Calculated properties

formula	space group	system	functional	remark	result
PdCo2PtIn2	#156	-	PBEsol+SOC	doubtful: the cells may differ in a second way, such as a distortion that only some of them made, so their differences needn't come from the stated change	density of states within about 0.2 eV of the Fermi energy 0.998 states/eV per atom; highest spin magnetic moment among all atomic sites 1.401 Bohr magnetons
CuZnS2O8	#12	+2.25% biaxial strain in the (001) plane, other dimensions held	HISS	-	computed energy gap 4.28 eV
MnFePdNi5	#38	-	MACE-MPA-0 (machine-learned potential)	-	G_VRH 92.33 GPa; E_VRH 238.4 GPa; Poisson's ratio (Voigt–Reuss–Hill average) 0.291; polycrystalline longitudinal sound velocity 5.944 km/s; polycrystalline transverse sound velocity 3.228 km/s; Debye characteristic temperature from elastic data 468.8 K
HfTiNi	#62	-	r2SCAN+rVV10	doubtful: the average over energy may be far from the value at the Fermi level itself, and can even change the other way	density of states within about 0.4 eV of the Fermi energy 0.816 states/eV per atom
Nb2TiCrN4	#74	-	PBEsol	-	net magnetization 0.27 μB/atom
C6H16O14	#2	at 2 GPa	HSE06+BSE	-	binding energy E_b of the lowest-energy direct exciton 1.193 eV; index of refraction at 589 nm (excitons included) 1.657
Ce2GeBr2	#164	-	r2SCAN+D3(BJ)	-	cell volume per atom 31.2 Å³ per atom
KScIn2Br6	#146	R3 order with 70% unlike pairs	MACE-MPA-0 (machine-learned potential)	doubtful: a label or description may not fit the structure that was computed	energy relative to the R3 ordering with 100% unlike pairs -0.690 meV per atom